crystal  space group  theory  remark  magnetic moment per atom [Bohr magnetons per atom]
CsNO2 (caesium nitrite)  P3121  rev-vdW-DF2  -  0.00
ScNi3Si2  C2/m  r2SCAN meta-GGA  the magnetic order is undecided  0.04
RbPO3 (rubidium polyphosphate)  P21/c  r2SCAN+rVV10  -  0.00
La3Sc5O12  Ia-3d  HSE06 hybrid DFT  -  0.00
Th3B2C3  P2/m  r2SCAN meta-GGA  -  0.00
TiVPbC  P-3m1  DFT (PBEsol)  -  0.00
AlTiN2  R-3m  r2SCAN meta-GGA  -  0.00
ZrCu7Al5  Imm2  r2SCAN meta-GGA  -  0.00
HfCo3Al2  P-3m1  r2SCAN meta-GGA  -  0.00
Sc4PtGe3  Pmm2  r2SCAN meta-GGA  -  0.00
NiPt5  Cmmm  r2SCAN meta-GGA  -  0.36
IrGa2  Fddd  r2SCAN+rVV10  -  0.00
BiGaO3  R3c  r2SCANh  -  0.00
Sc4ZnIn3  P4/mmm  r2SCAN meta-GGA  -  0.00
CdZnSb2  P212121  r2SCAN meta-GGA  -  0.00
Na2PdSe2  Cmc21  HSE06+D3  -  0.00
W17O47  P2/m  r2SCAN meta-GGA  the magnetic order is undecided  0.00
hexagonal dilithium peroxide  P63/mmc  HSE06 hybrid DFT  -  0.00
GdTaB4  Pbam  r2SCAN meta-GGA  the magnetic order is undecided  1.16
LuMoO4  C2/c  r2SCAN+rVV10  -  0.00
ScFeCo2  Fm-3m  r2SCAN meta-GGA  -  1.26
Mo2MnB2  P4/mbm  r2SCAN meta-GGA  -  0.00
MgTa2O6  P42/mnm  r2SCANh  -  0.00
CuPdS2  C2/m  r2SCAN meta-GGA  -  0.00